DFT results

With HSEsol, we obtain for ordered PbZr0.5Ti0.5O3 (P4/mmm, tetragonal) (remark: doubtful: the step to a band edge, which was taken from another method's bands, may not hold here) a calculated energy gap of 3.5 eV.